Computed values

formula, space group, theory, clamped-ion permittivity ε_∞ computed with the r2SCAN functional, measured
triclinic Li₄Ag₅CuCd₄In₁₀S₂₄, "P1, no. 1", r²SCAN, 5.66, -
rhombohedral NaCdAs₇O₁₈, "R3m, no. 160", r²SCAN, 3.86, -
bismuthinite (Bi₂S₃), "Pnma, no. 62", r²SCAN, 11.86, electronic permittivity = 10.9 (orthorhombic)
lithiotantite (LiTa₃O₈), -, r²SCAN, 4.69, -